DFT results

| Formula | Symmetry | System | Method | Result | observed |
|---|---|---|---|---|---|
| HfSiO4 (hafnium(IV) silicate) | Cmmm | (001) plane strained biaxially by +1.2% | DFT (LDA) | calculated minimum direct band gap 1.587 eV | - |
| Ho2Ni14Sn3 | R-3m | - | DFT-PBE | ΔE_f -0.21 eV per atom | - |
| 2H-copper(I) gallium oxide | - | (0001) plane strained biaxially by +1% | HSEsol | calculated energy gap 2.33 eV | unstrained CuGaO2 (delafossite): optical gap 3.6 eV (direct absorption edge) |
| NaLi2H3 (sodium lithium hydride) | P-3m1 | uniaxial [11-20] strain of +2% | DFT-PBE | atomic volume 10.2 Å3/atom | - |